First-principles data

When tetragonal AgPtAu6 [I4/mmm, No. 139] is calculated with MS0, the density of states within about 0.2 eV of the Fermi level is 0.330 states/eV per atom. When orthorhombic WSnO4 (strained +1.5% in shear between [001] and [100]) is calculated with HSEsol, the calculated smallest direct gap is 2.185 eV. In the lab, unstrained WSnO4 (β, P213) shows an optical gap of 2.91 eV (powder, microcubes). We ran TASK on Hf2SnS4Se2 [P3m1] and found that its hole mass (harmonic mean over directions) is 0.385 m_e and its median energy of the optical transitions is 6.148 eV. When rhombohedral Zr5In2C3 [R-3m, No. 166] is calculated with hybrid DFT (HSE06), the formation energy is -0.9 eV/atom. We ran rVV10 on monoclinic C6H21GaN3P [Cc, No. 9] and found that its density is 1.378 g/cm³, its mean distance to the nearest neighbour is 1.212 Å, its lattice constant a is 12.95 Å, its lattice constant b is 11.10 Å, its lattice constant c is 8.047 Å and its β of the conventional cell is 100.5 °. We ran DFT-PBEsol on hexagonal ZrScC4 [P6/mmm, No. 191] (remark: without LO-TO splitting) and found that its highest zone-center phonon frequency is 667 cm-1. We ran PET-OMat-S (machine-learned potential) on rhombohedral Zn3InAlSe6 [R3, No. 146] and found that its volume is 26 Å³/atom. When monoclinic C4H4FN3O [P2_1/c, No. 14] (P = 4 GPa) is calculated with r²SCAN+D3(BJ), the calculated band gap is 3.4 eV. When NaLiTa2O6 [R3] (R3 order with 100% unlike pairs) is calculated with DFT-PBEsol, the volume is 11 Å³/atom. When CaPb2 [R-3m] is calculated with DFT (r2SCAN), the density of states within about 0.2 eV of the Fermi level is 0.168 states/eV per atom, the mean Fermi velocity is 4.663 10⁵ m/s, the shear modulus (Hill average) is 21.20 GPa, the Young's modulus (Hill average) is 52.50 GPa, the elastic constant C11 is 57.54 GPa and the elastic constant C12 is 19.18 GPa. When tetragonal CrGeO4 [P-42_1m, No. 113] is calculated with MACE-MPA-0 (machine-learned potential), the elastic constant C44 is 95.25 GPa, the Poisson's ratio (Hill average) is 0.289, the longitudinal speed of sound in a polycrystal is 7.865 km/s, the transverse speed of sound in a polycrystal is 4.286 km/s and the elastic Debye temperature is 662.8 K. When cubic MnFe3N4 [P-43m, No. 215] is calculated with PET-OMat-S (machine-learned potential), the lowest optical phonon at the zone centre (negative if imaginary) is 153.2 cm⁻¹. We ran DFT (r2SCAN) on tetragonal Cs2PdCdBr6 [I4/mmm, No. 139] and found that its median energy of the optical transitions is 3.663 eV. When rhombohedral Pt2Sn5 [R-3m, No. 166] is calculated with r²SCAN+rVV10, the volume is 23 Å³/atom. We ran PET-OMAD-S (machine-learned potential) on hexagonal LaLiGa [P6_3/mmc, No. 194] and found that its formation energy is -0.4 eV/atom. When LaNbP2 [R-3m] is calculated with DFT-PBEsol, the volume is 20 Å³/atom.